First-principles data

When Mg2ZrRh4Ge (magnesium zirconium rhodium germanide) (P4/mmm, No. 123) is calculated with MS1, the density of states within about 0.4 eV of the Fermi level is 0.271 states/eV per atom.
When a neutral Se vacancy (site 3 of 4) in TiZr2TaSe8 (C2/m) (24-atom cell) is calculated with rVV10, the density of states within about 0.4 eV of the Fermi level is 0.417 states/eV per atom.
We ran HSE03 on the (100) surface of Hg3STe2 (Cmc21) (13.4 Å film) and found that its ionization energy is 5.47 eV.
We ran DFT-r2SCAN on a neutral Zn antisite on the Cd site (site 1 of 2) in MgCd2Zn3O6 (magnesium cadmium zinc oxide) (Pm, No. 6) (24-atom supercell, elemental reference states) and found that its formation energy is -1.04 eV.
We ran HSE03 on a (100) film of PdAgF4 (about 11 Å thick ({110} on the underlying tetragonal axes), with Cl for the outermost F) and found that its density of states within about 0.2 eV of the Fermi level is 0.362 states/eV per atom.
When the (111) surface of diamond (carbon) (H-terminated 8.2 Å slab) is calculated with DFT-r2SCAN, the ionization energy is 3.69 eV.
When ordered In0.4Ga0.6As0.4Sb0.6 (Imm2, No. 44) is calculated with DFT-r2SCAN, the volume is 28.7 Å³/atom.
We ran DFT-PBEsol on a Hf-for-W substitution (next to 11 Pd and 1 W) in W3Pd13 intermetallic (Amm2, No. 38) (substituted fraction x = 1/6) and found that its density of states within about 0.4 eV of the Fermi level is 0.733 states/eV per atom.
We ran r2SCAN+D3(BJ)-ATM+SOC on the (001) surface of Ag8Al3 intermetallic (C2/m, No. 12) (10.1 Å thick) and found that its density of states within about 0.2 eV of the Fermi level is 0.285 states/eV per atom.
When a (010) surface slab of BeZnSe2 (beryllium zinc selenide) (t_film ≈ 8 Å, surface ∥ parent {110}_cubic, outermost Se → Te) is calculated with WC, the calculated band gap is 1.30 eV.
We ran DFT-HSE06 on the Ca8 N4 P1 (001) surface (F-43m, No. 216) (10.5 Å thick) (remark: doubtful: it includes the strain energy of another functional's geometry) and found that its surface energy is 0.44 J/m2.
We ran DFT-HSE06 on a H-for-O substitution in scheelite-type calcium molybdenum oxide (substituted fraction x = 1/16) and found that its lattice constant a is 5.248 Å, its lattice constant c is 11.43 Å, its mean distance from the doped site to its nearest neighbour is 1.740 Å and its change in volume per atom is -0.014 %.
We ran DFT-PBEsol on Ca4Zn3Sn intermetallic (R-3m, No. 166) and found that its density of states within about 0.2 eV of the Fermi level is 0.686 states/eV per atom, its shear modulus (Hill average) is 20.70 GPa, its Young's modulus (Hill average) is 52.65 GPa, its elastic constant C11 is 75.65 GPa, its elastic constant C12 is 26.49 GPa and its elastic constant C13 is 14.56 GPa.
We ran rVV10 on Nb4SeS7 (P3m1) and found that its formation energy is -1.10 eV/atom.
When a neutral vacant Sc site in Mg2Sc3MnS8 (magnesium scandium manganese sulfide) (R-3m, No. 166) (cell size N_atoms = 28) is calculated with DFT-PBEsol, the density of states within about 0.4 eV of the Fermi level is 0.259 states/eV per atom, the spin polarisation near the Fermi level is 34.51 %, the net spin moment of the cell is 5.021 μB and the largest spin moment on one atom is 2.688 μB.
When the ordered Cd0.2Zn0.8Se0.6Te0.4 (010) surface (Imm2, No. 44) (4.2 Å thick) is calculated with N12-SX, the calculated smallest direct gap is 2.580 eV.
We ran DFT-r2SCAN on an Al-for-Ge substitution (site 3 of 3) in lead tetragermanate (PbGe4O9) (C2, No. 5) (substituted fraction x = 1/8) and found that its lattice constant a is 7.331 Å, its lattice constant b is 11.24 Å, its lattice constant c is 4.706 Å, its mean distance from the doped site to its 4 nearest neighbours is 1.760 Å and its change in volume per atom is -1.806 %.
We ran LMBJ on As4 Be1 Cd1 Ge2 (I-4, No. 82) and found that its hole mass (harmonic mean over directions) is 0.185 m_e.
We ran DFT-PBEsol on Co4Ni intermetallic (C2/m, No. 12) and found that its net magnetic moment is 1.41 μB/atom.
When FeCoPt intermetallic (P-6m2, No. 187) is calculated with AM05, the net magnetic moment is 1.63 μB/atom.
We ran DFT-PBEsol on a Ta-for-Nb substitution in Sr3Nb4O12 (strontium niobium oxide) (Im-3, No. 204) (substituted fraction x = 1/8) and found that its substitution energy is -0.48 eV.
When RbNbCl6 (rubidium niobium chloride) (R-3, No. 148) is calculated with DFT-PBEsol (remark: doubtful), the hole mass (harmonic mean over directions) is 2.242 m_e.
When the (010) surface of TiMoTaC3 (C2/m) (4.6 Å film) is calculated with DFT-r2SCAN, the work function is 3.96 eV.
We ran DFT-r2SCAN on an Ir-for-Mg substitution in antifluorite magnesium methanide (substituted fraction x = 1/32) and found that its lattice constant a is 5.445 Å, its mean distance from the doped site to its 4 nearest neighbours is 2.249 Å and its change in volume per atom is 1.095 %.